First-principles data

Task: estimate the SG4 result for Br substituting for Se in Sc4As3Se (Pm-3m) (1 in 4).
Answer: density of states within about 0.4 eV of the Fermi level 0.272 states/eV per atom